DFT results

compound; system; functional; remark; C_Q(¹⁷O) [MHz]; EFG tensor asymmetry
amorphous indium-zinc oxide (2:1 In:Zn); "O atom (bonded to 3 In; 3.86 Å from the defect) at an O vacancy holding two H (charge +2; as one H on metal and a hydroxyl; the missing O was bonded to 2 In and 2 Zn; nearest metals Zn at 2.2 Å, In at 2.2 Å, Zn at 2.3 Å, In at 2.6 Å and In at 2.9 Å)"; DFT-r2SCAN; "such values missed their lab check; a learned potential made the glass; includes a lasting rearrangement of the glass"; 4.74; 0.24